First-principles data

| compound | system | method | remark | result |
|---|---|---|---|---|
| gaseous Ir(OAc)3⁺ | doublet, cation of: tris(acetato)iridium | ωB97X-D3(BJ) | - | Ir–O distance (center to ligand) 2.019 angstrom; smallest angle subtended at iridium by two bonded oxygen atoms 64 degrees; widest O–Ir–O angle 168 degrees |
| gas-phase EI fragmentation SiH2(NiPr2) + e⁻ → [SiH(NiPr2)]⁺ + H + 2e⁻ | - | r2SCAN-D4//ωB97X-D3(BJ) | not checked against measurements | 0 K thermochemical threshold energy 9.76 eV |